Task: estimate the DFT (PBEsol) result for HfTaNbWC4 (space group Cm, monoclinic).
Answer: polycrystalline longitudinal sound velocity 6.948 km s⁻¹, shear sound speed (polycrystalline) 4.154 km s⁻¹ and Debye temperature from elastic constants 615.0 K

Task: estimate the DFT (PBEsol) result for TaNb3Co2Si4 (space group C2, monoclinic) (remark: doubtful: it relaxed to a cell whose proportions differ from the given one's by over 8%).
Answer: polycrystalline longitudinal sound velocity 7.035 km s⁻¹, shear sound speed (polycrystalline) 4.082 km s⁻¹ and Debye temperature from elastic constants 561.9 K

Task: estimate the DFT (PBEsol) result for BaCaFeN2 (space group C2/m) (remark: not the ground state).
Answer: polycrystalline longitudinal sound velocity 4.436 km s⁻¹, shear sound speed (polycrystalline) 2.317 km s⁻¹ and Debye temperature from elastic constants 291.6 K

Q: What does DFT (PBEsol) give for VSi2O6 (space group C2/c, monoclinic)?
A: The polycrystalline longitudinal sound velocity is 7.659 km s⁻¹, the shear sound speed (polycrystalline) is 4.286 km s⁻¹ and the Debye temperature from elastic constants is 631.4 K.

Task: estimate the PET-OMat-S (machine-learned potential) result for InNiGe (space group F-43m, cubic).
Answer: polycrystalline longitudinal sound velocity 4.141 km s⁻¹, shear sound speed (polycrystalline) 1.849 km s⁻¹ and Debye temperature from elastic constants 237.6 K

Q: What does PET-OMat-S (machine-learned potential) give for TiRuRhZn (space group F-43m, cubic)?
A: The polycrystalline longitudinal sound velocity is 5.430 km s⁻¹, the shear sound speed (polycrystalline) is 2.691 km s⁻¹ and the Debye temperature from elastic constants is 371.7 K.

Q: What does DFT (PBEsol) give for Sr2TaNbN2O4 (space group I4, tetragonal)?
A: The polycrystalline longitudinal sound velocity is 6.281 km s⁻¹, the shear sound speed (polycrystalline) is 3.744 km s⁻¹ and the Debye temperature from elastic constants is 524.3 K.

Q: What does MACE-MPA-0 (machine-learned potential) give for zincblende InP?
A: The polycrystalline longitudinal sound velocity is 4.856 km s⁻¹, the shear sound speed (polycrystalline) is 2.510 km s⁻¹ and the Debye temperature from elastic constants is 279.8 K.
In experiments on it, the longitudinal speed of sound is 5.13 km/s, the transverse speed of sound is 3.1 km/s and the Debye temperature is 420 K.

Q: What does DFT (PBEsol) give for Ta2NbW2Mo2 (space group Amm2, orthorhombic)?
A: The polycrystalline longitudinal sound velocity is 5.134 km s⁻¹, the shear sound speed (polycrystalline) is 2.612 km s⁻¹ and the Debye temperature from elastic constants is 343.7 K.

Task: estimate the MACE-MPA-0 (machine-learned potential) result for zincblende MnTe.
Answer: polycrystalline longitudinal sound velocity 3.403 km s⁻¹, shear sound speed (polycrystalline) 1.600 km s⁻¹ and Debye temperature from elastic constants 167.0 K
As measured, MnTe (hexagonal, P63/mmc) has a longitudinal speed of sound of 3.42 km/s (82 K, in 40 kOe magnetic field), a transverse speed of sound of 1.73 km/s (321 K, in 40 kOe magnetic field) and a Debye temperature of 160 K.

Task: estimate the DFT (PBEsol) result for Co3Se4 (space group C2/m).
Answer: polycrystalline longitudinal sound velocity 4.922 km s⁻¹, shear sound speed (polycrystalline) 2.613 km s⁻¹ and Debye temperature from elastic constants 350.2 K

Q: What does DFT (PBEsol) give for Ag3RhPt5 (space group Fmm2, orthorhombic)?
A: The polycrystalline longitudinal sound velocity is 4.262 km s⁻¹, the shear sound speed (polycrystalline) is 2.001 km s⁻¹ and the Debye temperature from elastic constants is 270.0 K.

Task: estimate the DFT (PBEsol) result for Fe2Co3Ni2 (space group C2/m, monoclinic).
Answer: polycrystalline longitudinal sound velocity 6.330 km s⁻¹, shear sound speed (polycrystalline) 3.354 km s⁻¹ and Debye temperature from elastic constants 507.6 K

Task: estimate the DFT (PBEsol) result for double perovskite Cs2NaYCl6.
Answer: polycrystalline longitudinal sound velocity 3.350 km s⁻¹, shear sound speed (polycrystalline) 1.885 km s⁻¹ and Debye temperature from elastic constants 200.6 K

Task: estimate the DFT (PBEsol) result for MnFe2Ni (space group P-6m2, hexagonal) (remark: doubtful).
Answer: polycrystalline longitudinal sound velocity 6.948 km s⁻¹, shear sound speed (polycrystalline) 3.918 km s⁻¹ and Debye temperature from elastic constants 599.4 K

Q: What does DFT (PBEsol) give for Be2Zn2Te3S (space group Cm, monoclinic)?
A: The polycrystalline longitudinal sound velocity is 4.416 km s⁻¹, the shear sound speed (polycrystalline) is 2.449 km s⁻¹ and the Debye temperature from elastic constants is 286.3 K.

Task: estimate the SevenNet-0 (machine-learned potential) result for LuAlF6 (space group Fm-3m).
Answer: polycrystalline longitudinal sound velocity 6.170 km s⁻¹, shear sound speed (polycrystalline) 3.333 km s⁻¹ and Debye temperature from elastic constants 445.5 K

Task: estimate the DFT (PBEsol) result for Rb2IrO2F4 (space group C2/m, monoclinic).
Answer: polycrystalline longitudinal sound velocity 2.738 km s⁻¹, shear sound speed (polycrystalline) 1.481 km s⁻¹ and Debye temperature from elastic constants 193.6 K

Task: estimate the DFT (PBEsol) result for Zr4Au4AlGa3 (space group P-43m, cubic).
Answer: polycrystalline longitudinal sound velocity 4.599 km s⁻¹, shear sound speed (polycrystalline) 2.376 km s⁻¹ and Debye temperature from elastic constants 291.0 K

Task: estimate the DFT (r2SCAN) result for half-Heusler TiNiGe (space group F-43m, cubic).
Answer: polycrystalline longitudinal sound velocity 6.522 km s⁻¹, shear sound speed (polycrystalline) 3.747 km s⁻¹ and Debye temperature from elastic constants 504.9 K

Task: estimate the DFT (PBEsol) result for NaLiAg4Cl6 (space group Cmmm, orthorhombic).
Answer: polycrystalline longitudinal sound velocity 3.655 km s⁻¹, shear sound speed (polycrystalline) 1.519 km s⁻¹ and Debye temperature from elastic constants 188.4 K

Task: estimate the PET-MAD-S 1.6 (machine-learned potential) result for In4Al4N2AsP5 (space group Imm2, orthorhombic).
Answer: polycrystalline longitudinal sound velocity 5.684 km s⁻¹, shear sound speed (polycrystalline) 3.112 km s⁻¹ and Debye temperature from elastic constants 378.3 K

Q: What does DFT (PBEsol) give for Mn3Ni (space group I4/mmm, tetragonal) (remark: doubtful)?
A: The polycrystalline longitudinal sound velocity is 6.563 km s⁻¹, the shear sound speed (polycrystalline) is 3.959 km s⁻¹ and the Debye temperature from elastic constants is 594.4 K.

Task: estimate the DFT (PBEsol) result for Hf2Zr5TiC4N4 (space group C2/m, monoclinic).
Answer: polycrystalline longitudinal sound velocity 7.680 km s⁻¹, shear sound speed (polycrystalline) 4.645 km s⁻¹ and Debye temperature from elastic constants 670.2 K

Q: What does DFT (r2SCAN) give for rocksalt YSb (space group Fm-3m, cubic)?
A: The polycrystalline longitudinal sound velocity is 4.488 km s⁻¹, the shear sound speed (polycrystalline) is 2.631 km s⁻¹ and the Debye temperature from elastic constants is 279.8 K.

Q: What does GFN1-xTB (tight binding) give for Ga6Al4P8SbAs (space group Pm, monoclinic)?
A: The polycrystalline longitudinal sound velocity is 5.644 km s⁻¹, the shear sound speed (polycrystalline) is 3.103 km s⁻¹ and the Debye temperature from elastic constants is 363.6 K.

Q: What does DFT (PBEsol) give for BaGdO2 (space group R-3m, rhombohedral)?
A: The polycrystalline longitudinal sound velocity is 4.925 km s⁻¹, the shear sound speed (polycrystalline) is 2.852 km s⁻¹ and the Debye temperature from elastic constants is 367.9 K.

Q: What does DFT (r2SCAN) give for Zr2TeSe3 (space group Cm, monoclinic)?
A: The polycrystalline longitudinal sound velocity is 3.301 km s⁻¹, the shear sound speed (polycrystalline) is 1.810 km s⁻¹ and the Debye temperature from elastic constants is 210.3 K.

Q: What does DFT (PBEsol) give for Ba4Mo2S7O (space group C2/m, monoclinic)?
A: The polycrystalline longitudinal sound velocity is 4.880 km s⁻¹, the shear sound speed (polycrystalline) is 2.629 km s⁻¹ and the Debye temperature from elastic constants is 308.0 K.

Task: estimate the DFT (PBEsol) result for IrCo (space group I41/amd, tetragonal).
Answer: polycrystalline longitudinal sound velocity 5.722 km s⁻¹, shear sound speed (polycrystalline) 3.299 km s⁻¹ and Debye temperature from elastic constants 474.6 K

Task: estimate the SevenNet-l3i5 (machine-learned potential) result for LaYRuCu (space group F-43m, cubic).
Answer: polycrystalline longitudinal sound velocity 3.757 km s⁻¹, shear sound speed (polycrystalline) 1.640 km s⁻¹ and Debye temperature from elastic constants 197.3 K

Q: What does DFT (r2SCAN) give for LaCo2GeN (space group Cmcm, orthorhombic)?
A: The polycrystalline longitudinal sound velocity is 5.432 km s⁻¹, the shear sound speed (polycrystalline) is 2.985 km s⁻¹ and the Debye temperature from elastic constants is 405.5 K.